Computed values

With rev-vdW-DF2, we obtain for sub-surface interstitial boron below tetragonal MoSi$_{2}$(110) with Mo/Si termination (B: 1.9 at./nm², strongest-binding site ≤ 2.15 Å deep) (remark: metastable, as a structure with a displaced host atom lies lower) a vibrational frequency of B in the fixed host (lowest of three modes) of 411 cm⁻¹, a vibrational frequency of B in the fixed host (middle of three modes) of 565 cm⁻¹ and a vibrational frequency of B in the fixed host (highest of three modes) of 602 cm⁻¹.
With rev-vdW-DF2, we obtain for the B penetration TS at ZrSi$_{2}$(021) (Si-terminated) (axes c < a < b, 1.6 B atoms/nm², between its most stable site up to 2.58 Å deep and that 2.58 to 5.16 Å deep) (remark: the saddle leads to a state with a displaced host atom) a vibrational frequency of B in the fixed host (lower of two modes across the path) of 445 cm⁻¹ and a vibrational frequency of B in the fixed host (higher of two modes across the path) of 532 cm⁻¹.
With r2SCAN meta-GGA, we obtain for an excess boron atom in a-Ta$_{36}$Si$_{14}$N$_{50}$ (in one cell, at the highest saddle of the easiest endless path, with nearby atoms N 1.42, Si 1.94, Si 2.14, Ta 2.51, Ta 2.96 Å away) (remark: a learned potential made the glass; no mode is imaginary here, as the unstable one also moves the host) a vibrational frequency of B in the fixed host (lowest of three modes) of 217 cm⁻¹, a vibrational frequency of B in the fixed host (middle of three modes) of 438 cm⁻¹ and a vibrational frequency of B in the fixed host (highest of three modes) of 962 cm⁻¹.
With r2SCAN meta-GGA, we obtain for an extra B atom in amorphous Ti35Si22N43 (in one cell, at the most stable site, with nearby atoms Si 1.96, Si 1.99, Si 2.01, Si 2.28, Ti 2.45, Ti 2.73, Ti 2.78 Å away) (remark: a learned potential made the glass) a vibrational frequency of B in the fixed host (lowest of three modes) of 354 cm⁻¹, a vibrational frequency of B in the fixed host (middle of three modes) of 647 cm⁻¹ and a vibrational frequency of B in the fixed host (highest of three modes) of 757 cm⁻¹.